Simulation summary

DFT-r2SCAN predicts that IrCo3La2Si4 [P-4m2] has a Fermi-level DOS projected onto La 5d orbitals (per eV per La atom) of 0.54, a Fermi-level DOS projected onto La 4f orbitals (per eV per La atom) of 0.070, a Fermi-level DOS projected onto Co 3d orbitals (per eV per Co atom) of 0.54, a Fermi-level DOS projected onto Ir 5d orbitals (per eV per Ir atom) of 0.22 and a Fermi-level DOS projected onto Si 3p orbitals (per eV per Si atom) of 0.21.